Calculations on the tetragonal Fe3Pt2Ni (101) surface (space group P4/mmm, No. 123) (film thickness 10.3 Å) with r²SCAN yield a surface energy γ of 2.2 J/m2.
With MACE-MPA-0 (machine-learned potential), we obtain for the orthorhombic Zr2ZnAl (010) surface (space group Amm2, No. 38) (film thickness 10.1 Å) a surface energy γ of 1.6 J/m2.
With BEEF-vdW, we obtain for the orthorhombic Y2Ge3 (001) surface (space group Immm, No. 71) (film thickness 4.2 Å) (remark: doubtful: it includes the strain energy of another functional's geometry) a surface energy γ of 1.7 J/m2.
Calculations on the trigonal Y2CN2O2 (11-20) surface (space group P-3m1, No. 164) (film thickness 5.5 Å) with MACE-MPA-0 (machine-learned potential) yield a surface energy γ of 1.0 J/m2.
With N12, we obtain for the tetragonal CuInSn (100) surface (space group P4/nmm, No. 129) (film thickness 9.0 Å) a surface energy γ of 0.6 J/m2.
With r²SCAN, we obtain for the monoclinic Pd5Al2 (001) surface (space group C2/c, No. 15) (film thickness 7.1 Å) a surface energy γ of 1.7 J/m2.
Calculations on the rhombohedral PtPdNi2 (11-20) surface (space group R-3m, No. 166) (film thickness 6.7 Å) with HSE06 (remark: doubtful: it includes the strain energy of another functional's geometry) yield a surface energy γ of 1.8 J/m2.
With WC, we obtain for the monoclinic ordered LiBr0.5I0.5 (010) surface (space group Cm, No. 8) (film thickness 10.8 Å) (remark: doubtful: it includes the strain energy of another functional's geometry) a surface energy γ of 0.2 J/m2.
With HSE06, we obtain for the rhombohedral Ti2GaN (11-20) surface (space group R3m, No. 160) (film thickness 8.9 Å) (remark: doubtful: it includes the strain energy of another functional's geometry) a surface energy γ of 2.2 J/m2.
With MACE-MPA-0 (machine-learned potential), we obtain for the tetragonal Mg5La2Sc (100) surface (space group I4/mmm, No. 139) (film thickness 7.5 Å) (remark: doubtful: the cell's symmetry or starting geometry may have kept it from a lower structure) a surface energy γ of 0.7 J/m2.
With r²SCAN, we obtain for the tetragonal HfCuSiAs (100) surface (space group P4/nmm, No. 129) (film thickness 5.4 Å) a surface energy γ of 1.9 J/m2.
With MACE-MPA-0 (machine-learned potential), we obtain for the (11-20) surface of HfZr2S6 (space group P-3m1) (9.4 Å film) a surface energy γ of 0.1 J/m2.
With r²SCAN, we obtain for the tetragonal LaPtAuSi2 (100) surface (space group P4/nmm, No. 129) (film thickness 6.5 Å) a surface energy γ of 1.4 J/m2.
Calculations on the (001) surface of VAu8 (space group I4/mmm) (4.0 Å film) with r²SCAN (remark: not the ground state) yield a surface energy γ of 1.2 J/m2.
With PBEsol, we obtain for the rhombohedral MgY2GeO6 (11-20) surface (space group R-3, No. 148) (film thickness 10.8 Å) a surface energy γ of 1.2 J/m2.
With HISS+SOC, we obtain for the (001) surface plane of tetragonal SnS (tin(II) sulfide) (space group P4/nmm, No. 129) (film thickness 5.7 Å) (remark: doubtful: it includes the strain energy of another functional's geometry) a surface energy γ of -0.1 J/m2.
With HSE06, we obtain for the (11-20) surface of AuCrTe2 (space group R-3m) (3.9 Å film) (remark: doubtful: it includes the strain energy of another functional's geometry) a surface energy γ of 0.4 J/m2.
Calculations on the (100) surface of YRuZn2 (space group I4/mmm) (8.0 Å film) with PET-OMat-S (machine-learned potential) yield a surface energy γ of 1.1 J/m2.
Calculations on the (110) surface of Cs2RbAsF6 (space group Fm-3m) (13.3 Å film) with PET-MAD-S 1.6+D3(BJ) (machine-learned potential) yield a surface energy γ of 0.3 J/m2.
Calculations on the tetragonal PdTl2 (101) surface (space group I4/mcm, No. 140) (film thickness 8.7 Å) with r2SCAN+SOC (remark: doubtful: it includes the strain energy of another functional's geometry) yield a surface energy γ of 0.5 J/m2.
With r²SCAN, we obtain for the (11-20) surface of BaSrRhGe (space group R3m) (8.6 Å film) a surface energy γ of 0.6 J/m2.
With PBEsol, we obtain for the tetragonal SrIr2Si2 (100) surface (space group P4/nmm, No. 129) (film thickness 6.2 Å) a surface energy γ of 1.5 J/m2.
With r2SCAN+D3(BJ)-ATM, we obtain for the (11-20) surface of Y4SnC2Bi (space group P-6m2) (7.2 Å film) (remark: doubtful: it includes the strain energy of another functional's geometry) a surface energy γ of 1.2 J/m2.
Calculations on the orthorhombic Ca2CdAs2 (110) surface (space group Cmc21, No. 36) (film thickness 12.4 Å) with GAM (remark: doubtful: it includes the strain energy of another functional's geometry) yield a surface energy γ of 0.7 J/m2.
With PBEsol, we obtain for the (110) surface of PrCrO4 (space group I41/amd) (7.7 Å film) a surface energy γ of 0.7 J/m2.
With r2SCAN+D3(BJ), we obtain for the monoclinic MgY2HfO6 (010) surface (space group P21/c, No. 14) (film thickness 5.7 Å) a surface energy γ of 1.7 J/m2.
Calculations on the (001) surface of LaCoAl (space group P21/c) (10.1 Å film) with PBEsol yield a surface energy γ of 1.4 J/m2.
With MACE-MPA-0 (machine-learned potential), we obtain for the cubic TiMnIrZn (110) surface (space group F-43m, No. 216) (film thickness 8.5 Å) a surface energy γ of 1.8 J/m2.
With PBEsol, we obtain for the trigonal Th2N2Se (11-20) surface (space group P-3m1, No. 164) (film thickness 8.0 Å) a surface energy γ of 1.2 J/m2.
Calculations on the orthorhombic Al3PAs2 (010) surface (space group Imm2, No. 44) (film thickness 17.9 Å) with r²SCAN yield a surface energy γ of 0.9 J/m2.
With PET-MAD-S 1.6 (machine-learned potential), we obtain for the (100) surface of Ag4Cu (space group P4/nmm) (5.7 Å film) (remark: doubtful: the cells may differ in a second way, such as a distortion that only some of them made, so their differences needn't come from the stated change) a surface energy γ of 1.2 J/m2.
Calculations on the (010) surface of PtPd4Bi (space group C2/m) (8.5 Å film) with rev-vdW-DF2 (remark: doubtful: it includes the strain energy of another functional's geometry) yield a surface energy γ of 1.7 J/m2.